Calculated properties

We ran r2SCAN+rVV10 on Ba2YInSe5 [P-1] and found that its density is 5.34 g/cm³ and its cohesive energy is 4.68 eV atom⁻¹.